{"formula": "gas-phase dissociative ionization e⁻ + iPr-fmd → (CH3)2CHNCNCH(CH3)2⁺ + H + 2 e⁻", "case": "parent molecule: the neutral radical of the N,N'-diisopropylformamidinato ligand", "xc": "ωB97M-V//ωB97X-D3(BJ)", "remark": "not checked against measurements", "thermochemical onset at 0 K [eV]": 9.77}
{"formula": "dipolar dissociation (DD) channel e⁻ + In(OH)3 → [OH]⁻ + [In(OH)2]⁺ + e⁻ (gas phase)", "xc": "PBE0-D3(BJ)//ωB97X-D3(BJ)", "remark": "not checked against measurements", "thermochemical onset at 0 K [eV]": 9.48}
{"formula": "the gas-phase dissociative electron attachment e⁻ + Ru(cod)(CO)2 → Ru(CO)2⁻ + cod", "case": "cod: 1,5-cyclooctadiene", "xc": "PBE0-D3(BJ)//ωB97X-D3(BJ)", "remark": "not checked against measurements", "thermochemical onset at 0 K [eV]": 1.38}
{"formula": "ionizing electron–GeCl3(OH) collision in the gas phase that yields the GeCl3 cation, a neutral OH fragment and 2 free electrons", "xc": "CCSD(T)//ωB97X-D3(BJ)", "remark": "not checked against measurements", "thermochemical onset at 0 K [eV]": 12.72}
{"formula": "dissociative electron ionisation of an isolated SF5Cl molecule into SF5⁺, atomic chlorine and 2 outgoing electrons", "xc": "B2GP-PLYP-D3(BJ)//ωB97X-D3(BJ)", "remark": "not checked against measurements", "thermochemical onset at 0 K [eV]": 12.04}
{"formula": "the gas-phase ion-pair formation e⁻ + Ta(NtBu)(NH2) → Ta(NH2)⁻ + NtBu⁺ (rearranged) + e⁻", "xc": "r²SCAN-D4//ωB97X-D3(BJ)", "remark": "not checked against measurements", "thermochemical onset at 0 K [eV]": 11.44}
{"formula": "gas-phase electron-impact dissociative ionization GeH(CF3) + e⁻ → CF3⁺ + GeH + 2e⁻", "xc": "r²SCAN-D4//ωB97X-D3(BJ)", "remark": "not checked against measurements", "thermochemical onset at 0 K [eV]": 11.62}
{"formula": "O⁻ + GaO⁺ ion-pair channel of gas-phase GaO2 under electron impact", "xc": "CCSD(T)//ωB97X-D3(BJ)", "remark": "not checked against measurements", "thermochemical onset at 0 K [eV]": 11.72}
{"formula": "the gas-phase dissociative ionization e⁻ + Si(nBu)F3 → SiF3 + nBu⁺ (rearranged) + 2 e⁻", "xc": "PBE0-D3(BJ)//ωB97X-D3(BJ)", "remark": "not checked against measurements", "thermochemical onset at 0 K [eV]": 11.09}
{"formula": "dissociative electron ionisation of an isolated GeFCl2 molecule into GeCl2⁺, atomic fluorine and 2 outgoing electrons", "xc": "B2GP-PLYP-D3(BJ)//ωB97X-D3(BJ)", "remark": "not checked against measurements", "thermochemical onset at 0 K [eV]": 13.24}
{"formula": "gas-phase dissociative electron attachment e⁻ + AlCl2(OMe) → AlCl(OMe)⁻ + Cl", "xc": "B2GP-PLYP-D3(BJ)//ωB97X-D3(BJ)", "remark": "not checked against measurements", "thermochemical onset at 0 K [eV]": 3.12}
{"formula": "O⁻ + RuBr4⁺ ion-pair channel of gas-phase RuOBr4 under electron impact", "xc": "PBE0-D3(BJ)//ωB97X-D3(BJ)", "remark": "not checked against measurements", "thermochemical onset at 0 K [eV]": 10.69}